Calculations on NaInSe₂ (I4̄2d) with a fit to the RPA's screening (on r²SCAN's bands) yield a range-separation parameter μ of 1.11 Å⁻¹. With a fit to the RPA's screening (on r²SCAN's bands), we obtain for CuZn₄PS₃ (P3m1) a range-separation parameter μ of 1.26 Å⁻¹. With a fit to the RPA's screening (on r²SCAN's bands), we obtain for RbCl₃ (R3̄m) a range-separation parameter μ of 1.25 Å⁻¹. Calculations on TlIn3I4 (Pm) with a fit to the RPA's screening (on r²SCAN's bands) yield a range-separation parameter μ of 1.13 Å⁻¹. Calculations on gamma-silver sulfide iodide with a fit to the RPA's screening (on r²SCAN's bands) yield a range-separation parameter μ of 1.31 Å⁻¹. Calculations on MgSn₄O₂(BO₃)₂ (P4̄) with a fit to the RPA's screening (on r²SCAN's bands) yield a range-separation parameter μ of 1.20 Å⁻¹. Calculations on zinc-blende BePo (F-43m) with a fit to the RPA's screening (on r²SCAN's bands) yield a range-separation parameter μ of 1.17 Å⁻¹. Calculations on copper(I) telluride (Fm3̄m) with a fit to the RPA's screening (on r²SCAN's bands) yield a range-separation parameter μ of 1.29 Å⁻¹. Calculations on LiTl₂InF₆ (Fm3̄m) with a fit to the RPA's screening (on r²SCAN's bands) yield a range-separation parameter μ of 1.31 Å⁻¹. With a fit to the RPA's screening (on r²SCAN's bands), we obtain for cesium thiocyanate (Pnma) a range-separation parameter μ of 1.25 Å⁻¹. With a fit to the RPA's screening (on r²SCAN's bands), we obtain for RbSrBi (P4/nmm) a range-separation parameter μ of 1.02 Å⁻¹. Calculations on Cs2TeSe4 (Cmcm) with a fit to the RPA's screening (on r²SCAN's bands) yield a range-separation parameter μ of 1.14 Å⁻¹. With a fit to the RPA's screening (on r²SCAN's bands), we obtain for CdZnAs4 (F222) a range-separation parameter μ of 1.22 Å⁻¹. Calculations on HgAlS₂ (P2₁/c) with a fit to the RPA's screening (on r²SCAN's bands) yield a range-separation parameter μ of 1.24 Å⁻¹. With a fit to the RPA's screening (on r²SCAN's bands), we obtain for TlInBr₂ (Pmmn) a range-separation parameter μ of 1.14 Å⁻¹. Calculations on CdSiN₂ (I4̄2d) with a fit to the RPA's screening (on r²SCAN's bands) yield a range-separation parameter μ of 1.44 Å⁻¹. With a fit to the RPA's screening (on r²SCAN's bands), we obtain for KAg₂PS₄ (I4̄2m) a range-separation parameter μ of 1.27 Å⁻¹. With a fit to the RPA's screening (on r²SCAN's bands), we obtain for Hg₂CdCl₄ (C2/m) a range-separation parameter μ of 1.26 Å⁻¹. With a fit to the RPA's screening (on r²SCAN's bands), we obtain for barium iodide (Pmn2₁) a range-separation parameter μ of 1.14 Å⁻¹. Calculations on cadmium cyanamide (R3̄m) with a fit to the RPA's screening (on r²SCAN's bands) yield a range-separation parameter μ of 1.37 Å⁻¹. With a fit to the RPA's screening (on r²SCAN's bands), we obtain for Hg₂SnSe₄ (I4̄) a range-separation parameter μ of 1.18 Å⁻¹. With a fit to the RPA's screening (on r²SCAN's bands), we obtain for In(H₂PO₂)₃ (R3̄) a range-separation parameter μ of 1.33 Å⁻¹. Calculations on KCaI3 (Cmcm) with a fit to the RPA's screening (on r²SCAN's bands) yield a range-separation parameter μ of 1.17 Å⁻¹. With a fit to the RPA's screening (on r²SCAN's bands), we obtain for YAlGeO₅ (Pbam) a range-separation parameter μ of 1.47 Å⁻¹.